{"formula": "BaCa2MgSi2O8", "sg": "P-3", "case": "Sb substituting for Si, 1 in 6", "xc": "DFT-PBEsol", "net spin moment of the cell [μB]": 1, "largest spin moment on one atom [μB]": 0.241}
{"formula": "V4Ni5", "sg": "I4/mmm, tetragonal", "xc": "N12", "density of states within about 0.4 eV of the Fermi level [states/eV per atom]": 1.208}
{"formula": "PbGe3", "sg": "I-42d, tetragonal", "xc": "vdW-DF3-opt1", "density of states within about 0.4 eV of the Fermi level [states/eV per atom]": 0.124}
{"formula": "Cu2CdSiS2Te2", "sg": "C2", "case": "Sb substituting for Te, 1 in 8", "xc": "DFT-PBEsol", "substitution energy [eV]": 1.0}